Computed values

[r2SCAN on rescaled PBEsol geometries] Co (P63/mmc, No. 194), free-standing (11-20) slab, 0.74 nm thick,, 6-layer slab: largest atomic magnetic moment = 2.03 μB, lowest atomic magnetic moment (negative if opposed to the largest) = 1.79 μB, net sum of the atomic magnetic moments (per 12-atom cell) = 22.68 μB
[RPBE on rescaled r2SCAN geometries] Ru (P63/mmc, No. 194), isolated [2-1-10] wire in vacuum, 0.8 nm in diameter,, 10-atom repeat unit (remark: functionals differ widely on its moments): largest atomic magnetic moment = 0.00 μB
[r2SCAN meta-GGA] MoP (molybdenum phosphide) (P-6m2, No. 187), isolated [2-1-10] wire in vacuum, 0.58 nm in diameter,, wire stoichiometry Mo3P3, 6 atoms in the 1D unit cell (remark: magnetic here, unlike the bulk, perhaps spuriously; functionals differ widely on its moments; its moments gain little, and may vanish with more k-points; another spin state competes): largest atomic magnetic moment = 0.18 μB, lowest atomic magnetic moment (negative if opposed to the largest) = -0.03 μB, net sum of the atomic magnetic moments (per 6-atom cell) = 0.19 μB
[RPBE on rescaled PBEsol geometries] CoAl intermetallic (Pm-3m, No. 221), isolated [110] wire in vacuum, 0.46 nm in diameter,, wire stoichiometry Al3Co3, 6 atoms in the 1D unit cell (remark: partly reconstructed from the ideal cut): largest atomic magnetic moment = 1.66 μB, lowest atomic magnetic moment (negative if opposed to the largest) = -0.04 μB, net sum of the atomic magnetic moments (per 6-atom cell) = 3.25 μB